DFT results

Crystal & System & Theory & Remark & Result \\
\hline
amorphous oxide of In and Ga in the atomic ratio 3:1 & In atom (bonded to 6 O; 3.90 Å from the defect) at interstitial H (charge +1; as a hydroxyl; nearest metals In at 2.6 Å, In at 2.7 Å, In at 2.8 Å, In at 2.9 Å and In at 3.0 Å) & LAK on r2SCAN geometries & such values missed their lab check, which had only other elements; a learned potential made the glass; includes a lasting rearrangement of the glass & ¹¹⁵In C_Q -236 MHz \\
a-In–Ga–Zn–O with cation ratio In:Ga:Zn = 2:1:1 & In atom (with a share of the trapped electrons; neighbours O at 2.12, 2.18, 2.20 and 2.33 Å; nearest metal In at 2.98 Å; 1.92 Å from the defect) at an O vacancy (charge 0; the missing O was bonded to 4 In; nearest metals In at 1.7 Å, In at 1.9 Å, In at 2.4 Å, In at 2.7 Å and In at 3.6 Å) & r2SCAN & such values missed their lab check, which had only other elements; a learned potential made the glass; the sign means little, as η is near 1 & ¹¹⁵In C_Q 129 MHz; quadrupolar asymmetry parameter η$_{Q}$ 0.96 \\
a-In–Ga–Zn–O with cation ratio In:Ga:Zn = 5:1:6 & In atom (bonded to 5 O; 3.77 Å from the defect) at interstitial H (charge -1; as H on metal; nearest metals In at 2.1 Å, In at 2.2 Å, In at 2.2 Å, In at 2.9 Å and Zn at 2.9 Å) & r2SCAN & such values missed their lab check, which had only other elements; a learned potential made the glass; usually not the lowest form at this charge & ¹¹⁵In C_Q 189 MHz; quadrupolar asymmetry parameter η$_{Q}$ 0.67 \\
amorphous In-Ga-Zn oxide (In:Ga:Zn = 10:1:1) & In atom (bonded to 4 O and 1 H; to 4 O without the defect; 1.97 Å from the defect) at an O vacancy holding two H (charge +2; as one H on metal and a hydroxyl; the missing O was bonded to 3 In and 1 Zn; nearest metals In at 1.9 Å, In at 2.3 Å, Zn at 2.6 Å, In at 2.8 Å and In at 3.4 Å) & LAK on r2SCAN geometries & such values missed their lab check, which had only other elements; a learned potential made the glass & ¹¹⁵In C_Q -294 MHz \\